Calculated properties

RPBE//rev-vdW-DF2 gives SiH3CH3(a) → CH3(a) + SiH3(a) at the Si-terminated MoSi2(112) surface, tetragonal polymorph (remark: the surface itself rearranges) an energy of the transition state relative to the gas-phase reactant of 1.62 eV.